Calculated properties

1. α-cristobalite SiO2(101) with 4.9 single silanols per nm², reaction O-Mn(C5H5)* + HCOOH → O-Mn(O2CH)* + CpH (co-reactant's ligand exchange; following O-H* + MnCp2 → O-Mn(C5H5)* + CpH; the grafted Mn is bonded to one O and one OH of the surface), 1.63 nm² cell: transition-state theory on RPBE//r2SCAN+rVV10 (remark: r2SCAN+rVV10 missed its lab check on barriers; the reference surface isn't in its lowest form; the reference surface relaxed to a lower form; the surface rearranged as it relaxed) log10 of the number of barrier crossings per second per free site from the gas at 1 Torr, 300 °C 1.7, log10 of the number of barrier crossings per second per free site from the gas at 1 Torr, 400 °C 1.6, log10 of the rate constant in s⁻¹ from the adsorbed state at 100 °C 11.9
2. chlorinated (-111) facet of m-HfO2 carrying 9.2 Cl per square nanometre, ligand transfer Cl* + CF3COOH → CF3COO* + HCl, which hands CF3COO to a top Hf atom (originally bonded to 4 O and 3 Cl), 1.31 nm² cell: ωB97M-V//r2SCAN+rVV10 (remark: not checked against measurements; a far lower form of the product probably exists; includes the strain of a crowded layer) reaction energy from the separated reactants to the adsorbed products, before desorption -0.26 eV